DFT results

amorphous SiO2 with 4.1 OH per nm², reaction (O)2Al(OiPr)* + H2O → (O)2Al(OH)* + iPrOH (co-reactant's ligand exchange; following O-H* + AlMe2(OiPr) → O-AlMe(OiPr)* + CH4 and then O-H* + O-AlMe(OiPr)* → (O)2Al(OiPr)* + CH4; the grafted Al is bonded to two O, one OH and one Si of the surface), 1.45 nm² cell / rev-vdW-DF2//r2SCAN+rVV10 (remark: not checked against measurements; includes a rearrangement of the surface; one patch of a glass that a learned potential made) / binding energy of the reactant to the surface (negative if bound) -1.20 eV